Simulation summary

## Al2B4N5Sb in #146
PET-OMAD-S (machine-learned potential) results
shear modulus (Hill average): 113.9 GPa
Young's modulus (Hill average): 282.5 GPa
elastic constant C11: 439.6 GPa
elastic constant C12: 133.3 GPa
elastic constant C13: 75.65 GPa
elastic constant C33: 257.6 GPa

## AuZn3 in Pm-3m
PET-OMat-S (machine-learned potential) results
shear modulus (Hill average): 12.88 GPa
Young's modulus (Hill average): 36.88 GPa
elastic constant C11: 106.4 GPa
elastic constant C12: 82.31 GPa
elastic constant C44: 13.45 GPa
Poisson's ratio (Hill average): 0.432

## intermetallic MoRu3Cu2 in #123
PET-MAD-S 1.6 (machine-learned potential) results
shear modulus (Hill average): 72.57 GPa
Young's modulus (Hill average): 195.5 GPa
elastic constant C11: 278.5 GPa
elastic constant C12: 164.2 GPa
elastic constant C13: 193.4 GPa
elastic constant C33: 254.5 GPa

## magnesium aluminum tin oxide (MgAl2SnO6) in #146
rigid-ion Morse (force field) results
shear modulus (Hill average): 95.04 GPa
Young's modulus (Hill average): 245.7 GPa
elastic constant C11: 374.8 GPa
elastic constant C12: 153.9 GPa
elastic constant C13: 107.0 GPa
elastic constant C33: 311.3 GPa

## Cu3AsSe4 in #215
PET-OMAD-S (machine-learned potential) results
shear modulus (Hill average): 18.40 GPa
Young's modulus (Hill average): 50.75 GPa
elastic constant C11: 86.28 GPa
elastic constant C12: 62.15 GPa
elastic constant C44: 24.41 GPa
Poisson's ratio (Hill average): 0.380
measured: Cu3AsSe4 (I-42m): shear modulus = 25.2 GPa (298 K, ultrasound), Young's modulus = 70 GPa (298 K)

## barium niobium tin oxide (Ba2NbSnO6) in #225
MACE-MPA-0 (machine-learned potential) results
shear modulus (Hill average): 71.22 GPa
Young's modulus (Hill average): 166.6 GPa
elastic constant C11: 185.7 GPa
elastic constant C12: 33.09 GPa
elastic constant C44: 68.02 GPa
Poisson's ratio (Hill average): 0.169

## Hg3Cd2STe4 in #8
PET-MAD-S 1.6+D3(BJ) (machine-learned potential) results
shear modulus (Hill average): 11.99 GPa
Young's modulus (Hill average): 32.90 GPa
Poisson's ratio (Hill average): 0.371
longitudinal speed of sound in a polycrystal: 2.903 km/s
transverse speed of sound in a polycrystal: 1.312 km/s
elastic Debye temperature: 137.9 K

## GaBiO4 in Cmmm
r2SCAN results
shear modulus (Hill average): 86.07 GPa
Young's modulus (Hill average): 223.4 GPa
Poisson's ratio (Hill average): 0.298
longitudinal speed of sound in a polycrystal: 6.103 km/s
transverse speed of sound in a polycrystal: 3.276 km/s
elastic Debye temperature: 478.0 K

## cesium rubidium potassium selenide (CsRbK2Se2) in #99
PET-MAD-S 1.6 (machine-learned potential) results
shear modulus (Hill average): 7.31 GPa
Young's modulus (Hill average): 18.90 GPa
elastic constant C11: 28.21 GPa
elastic constant C12: 3.61 GPa
elastic constant C13: 12.01 GPa
elastic constant C33: 26.36 GPa

## Hg3Mg3Se2S4 in #8
PET-MAD-S 1.6 (machine-learned potential) results
shear modulus (Hill average): 16.18 GPa
Young's modulus (Hill average): 43.99 GPa
Poisson's ratio (Hill average): 0.359
longitudinal speed of sound in a polycrystal: 3.767 km/s
transverse speed of sound in a polycrystal: 1.765 km/s
elastic Debye temperature: 200.7 K

## IrPSe in #198
PET-OMat-S (machine-learned potential) results
shear modulus (Hill average): 112.7 GPa
Young's modulus (Hill average): 278.0 GPa
elastic constant C11: 371.6 GPa
elastic constant C12: 74.74 GPa
elastic constant C44: 93.65 GPa
Poisson's ratio (Hill average): 0.233

## barium gold aluminum oxide (Ba2AuAlO4) in #123
MACE-MPA-0 (machine-learned potential) results
shear modulus (Hill average): 41.34 GPa
Young's modulus (Hill average): 108.0 GPa
elastic constant C11: 142.2 GPa
elastic constant C12: 79.24 GPa
elastic constant C13: 64.59 GPa
elastic constant C33: 133.9 GPa

## intermetallic Zr2Pt2GaBi in #122
PET-OMat-S (machine-learned potential) results
shear modulus (Hill average): 55.79 GPa
Young's modulus (Hill average): 145.3 GPa
elastic constant C11: 189.0 GPa
elastic constant C12: 91.13 GPa
elastic constant C13: 89.33 GPa
elastic constant C33: 185.6 GPa

## intermetallic In4AuCu in #97
PET-MAD-S 1.6 (machine-learned potential) results
shear modulus (Hill average): 15.14 GPa
Young's modulus (Hill average): 41.93 GPa
elastic constant C11: 88.11 GPa
elastic constant C12: 38.34 GPa
elastic constant C13: 50.52 GPa
elastic constant C33: 93.58 GPa

## ordered SrSe0.75S0.25 in #221
PET-OMat-S (machine-learned potential) results
shear modulus (Hill average): 28.46 GPa
Young's modulus (Hill average): 69.79 GPa
highest zone-centre vibration of the computed cell: 158.5 cm⁻¹
energy of mixing from SrS and SrSe in the Fm-3m structure: 10.19 meV/atom
Poisson's ratio (Hill average): 0.226
longitudinal speed of sound in a polycrystal: 4.363 km/s

## pyrite-type GeN2
PET-OMAD-S (machine-learned potential) results
shear modulus (Hill average): 232.1 GPa
Young's modulus (Hill average): 522.1 GPa
elastic constant C11: 501.0 GPa
elastic constant C12: 97.26 GPa
elastic constant C44: 254.7 GPa
Poisson's ratio (Hill average): 0.125

## Pb3Ge2Si in #44
PET-MAD-S 1.6 (machine-learned potential) results
shear modulus (Hill average): 21.14 GPa
Young's modulus (Hill average): 54.87 GPa
Poisson's ratio (Hill average): 0.297
longitudinal speed of sound in a polycrystal: 3.224 km/s
transverse speed of sound in a polycrystal: 1.731 km/s
elastic Debye temperature: 182.8 K

## intermetallic Ti5Mo3 in #25
PET-OMat-S (machine-learned potential) results
shear modulus (Hill average): 28.50 GPa
Young's modulus (Hill average): 79.89 GPa
Poisson's ratio (Hill average): 0.402
longitudinal speed of sound in a polycrystal: 5.106 km/s
transverse speed of sound in a polycrystal: 2.070 km/s
elastic Debye temperature: 274.4 K

## intermetallic Ta4Pt in #69
PET-OMAD-S (machine-learned potential) results
shear modulus (Hill average): 58.97 GPa
Young's modulus (Hill average): 161.4 GPa
Poisson's ratio (Hill average): 0.368
longitudinal speed of sound in a polycrystal: 3.977 km/s
transverse speed of sound in a polycrystal: 1.815 km/s
elastic Debye temperature: 236.7 K

## intermetallic CrNi4 in #87
PET-OMat-S (machine-learned potential) results
shear modulus (Hill average): 104.1 GPa
Young's modulus (Hill average): 267.4 GPa
elastic constant C11: 323.6 GPa
elastic constant C12: 135.4 GPa
elastic constant C13: 164.6 GPa
elastic constant C33: 282.9 GPa

## calcium gallium oxide (Ca2Ga2O5) in #69
PBEsol results
shear modulus (Hill average): 57.90 GPa
Young's modulus (Hill average): 151.3 GPa
highest zone-centre vibration of the computed cell: 717.5 cm⁻¹
Poisson's ratio (Hill average): 0.307
longitudinal speed of sound in a polycrystal: 6.754 km/s
transverse speed of sound in a polycrystal: 3.566 km/s

## K2BiIO6 in Fm-3m
MACE-MPA-0 (machine-learned potential) results
shear modulus (Hill average): 51.74 GPa
Young's modulus (Hill average): 132.1 GPa
elastic constant C11: 197.6 GPa
elastic constant C12: 48.60 GPa
elastic constant C44: 40.38 GPa
Poisson's ratio (Hill average): 0.276

## calcium silver antimonide (CaAgSb) in #186
PET-OMAD-S (machine-learned potential) results
shear modulus (Hill average): 32.16 GPa
Young's modulus (Hill average): 81.00 GPa
elastic constant C11: 109.9 GPa
elastic constant C12: 56.48 GPa
elastic constant C13: 25.86 GPa
elastic constant C33: 83.27 GPa

## Cd4SSeTe2 in #160
PET-MAD-S 1.6 (machine-learned potential) results
shear modulus (Hill average): 14.74 GPa
Young's modulus (Hill average): 39.75 GPa
elastic constant C11: 67.19 GPa
elastic constant C12: 32.86 GPa
elastic constant C13: 30.10 GPa
elastic constant C33: 74.19 GPa